First-principles data

Crystal; Functional; Remark; Result
melt-quenched amorphous Ti₀.₆₂La₀.₂₈Nb₀.₁Ox; r2SCAN; a learned potential made the glass; static dielectric constant 25.7
melt-quenched amorphous Ta₀.₅₂Ga₀.₂₆Ti₀.₂₂Ox; r2SCAN with HSE06's shift; a learned potential made the glass; "calculated Tauc gap 4.44 eV; refractive index at 633 nm 2.092"
melt-quenched amorphous Si₀.₅₃P₀.₂₁Zn₀.₁₉La₀.₀₇Ox; r2SCAN with HSE06's shift; a learned potential made the glass; refractive index at 633 nm 1.570
melt-quenched amorphous silicon strontium oxynitride (Si₀.₈₇Sr₀.₁₃O₀.₄₆₂N₀.₉₃₉); r2SCAN with HSE06's shift; a learned potential made the glass; "calculated Tauc gap 4.45 eV; refractive index at 633 nm 1.868"
melt-quenched amorphous Si₀.₅₃Al₀.₃La₀.₁₂Ti₀.₀₅Ox; r2SCAN with HSE06's shift; a learned potential made the glass; "calculated Tauc gap 5.06 eV; refractive index at 633 nm 1.620"
a-Fe₀.₇₉B₀.₁₂Nb₀.₀₉; r2SCAN; a learned potential made the glass; "density 7.615 g/cm³; mean coordination 12.3; mean bond length 2.558 Å; formation energy 0.0813 eV/atom"
amorphous Ga20Ge16Se64; r2SCAN with HSE06's shift; a learned potential made the glass; refractive index at 1550 nm 2.495
melt-quenched amorphous In₀.₄₅Zn₀.₃₂Ge₀.₂₃Ox; r2SCAN+rVV10; a learned potential made the glass; "density 5.893 g/cm³; Young's modulus 92.8 GPa; mean coordination of the cations 4.92; mean bond length 2.037 Å; formation energy -1.72 eV/atom"
melt-quenched amorphous gallium-germanium-selenium (25 at.% Ga, 25 at.% Ge and 50 at.% Se); r2SCAN with HSE06's shift; a learned potential made the glass; refractive index at 1550 nm 3.168
amorphous Hf56Zr44 oxide; r2SCAN with HSE06's shift; a learned potential made the glass; "calculated Tauc gap 5.23 eV; refractive index at 633 nm 2.142"
melt-quenched amorphous Sn₀.₆₃Ga₀.₁₄W₀.₁₄Si₀.₀₉Ox; r2SCAN+rVV10; a learned potential made the glass; "density 6.115 g/cm³; Young's modulus 102 GPa; mean coordination of the cations 5.40; mean bond length 1.984 Å; formation energy -1.92 eV/atom"
melt-quenched amorphous Si₀.₅₇Ca₀.₁₇Al₀.₁₄Ti₀.₁₂Ox; r2SCAN+rVV10; a learned potential made the glass; "density 2.650 g/cm³; Young's modulus 73.0 GPa; mean coordination of the cations 4.49; mean bond length 1.861 Å; formation energy -3.12 eV/atom"
melt-quenched amorphous In₀.₉₅Ge₀.₀₅Ox; r2SCAN; a learned potential made the glass; static dielectric constant 15.6
amorphous As43Ag5Se52; r2SCAN; a learned potential made the glass; static dielectric constant 15.4
melt-quenched amorphous aluminum yttrium oxide (Y/(Al+Y) = 0.23); r2SCAN+rVV10; a learned potential made the glass; "density 3.658 g/cm³; Young's modulus 131 GPa; mean coordination of the cations 4.93; mean bond length 1.951 Å; formation energy -3.38 eV/atom"
melt-quenched amorphous Te₀.₅₆Ga₀.₃Ge₀.₁₄; r2SCAN; a learned potential made the glass; static dielectric constant 18.8
melt-quenched amorphous Si₀.₇₇Y₀.₂₃Ox; r2SCAN+rVV10; a learned potential made the glass; "density 2.914 g/cm³; Young's modulus 67.9 GPa; mean coordination of the cations 4.50; mean bond length 1.838 Å; formation energy -3.16 eV/atom"
melt-quenched amorphous Al₀.₆₄Ti₀.₂₄La₀.₁₂Ox; r2SCAN with HSE06's shift; a learned potential made the glass; "calculated Tauc gap 4.47 eV; refractive index at 633 nm 1.900"
melt-quenched amorphous Ge₀.₅Se₀.₄₂Si₀.₀₈; r2SCAN; a learned potential made the glass; static dielectric constant 20.8
melt-quenched amorphous hafnium aluminum oxynitride (Hf₀.₆₇Al₀.₃₃O₁.₄₇₅N₀.₂₄); r2SCAN with HSE06's shift; a learned potential made the glass; "calculated Tauc gap 4.41 eV; refractive index at 633 nm 2.077"
melt-quenched amorphous Si₀.₇₅Zn₀.₁₄Mg₀.₁₁Ox; r2SCAN; a learned potential made the glass; static dielectric constant 5.32
melt-quenched amorphous Si₀.₈Al₀.₁₂Ca₀.₀₈Ox; r2SCAN; a learned potential made the glass; static dielectric constant 4.70
melt-quenched amorphous Se₀.₅₉Si₀.₄₁; r2SCAN; a learned potential made the glass; static dielectric constant 6.49
melt-quenched amorphous yttrium zirconium oxynitride (Y₀.₈₆Zr₀.₁₄O₀.₉₇₄N₀.₃₉₈); r2SCAN with HSE06's shift; a learned potential made the glass; "calculated Tauc gap 3.40 eV; refractive index at 633 nm 2.245"